When sodium lithium sulfide (NaLi3S2) (P-4m2) is calculated with DFT-r2SCAN, the formation enthalpy is -1.43 eV/atom.
When lanthanum aluminum indium carbide (La6AlInC2) (Fm-3m) is calculated with DFT-r2SCAN (remark: doubtful: the cell and its end members may not have kept one structure), the mixing energy relative to La3AlC and La3InC in the Pm-3m structure is 0.531 meV per atom.
When Pd2CuSn4 (R-3m) (+0.8% biaxial strain in the (10-10) plane) is calculated with DFT-r2SCAN, the lattice strain perpendicular to the (10-10) planes is -0.966 %.
When Pb4Se2STe (Cm) (+2% uniaxial strain along [001]) is calculated with MS-B86bl, the theoretical lowest direct bandgap is 0.695 eV.
When LiAlSe2 (lithium aluminum diselenide) (P-4m2) is calculated with r2SCAN+D3(BJ), the formation enthalpy is -1.23 eV/atom.
When RuPdP (F-43m) is calculated with DFT-HSE06, the formation enthalpy is -0.63 eV/atom.
When titanium tin oxide (TiSnO4) (I-4m2) (+3% biaxial strain in the (001) plane) is calculated with PET-OMAD-S+D3(BJ) (machine-learned potential), the volume is 12.7 Å³/atom.
We ran r2SCAN+D3(BJ) on InGa3N4 (I-42m) and found that its frequency of the lowest Γ-point optical mode (negative values denote imaginary frequencies) is 164.2 cm⁻¹, its average electronic part of the relative permittivity is 6.056 and its n_avg (long-wavelength limit, mean over directions) is 2.461.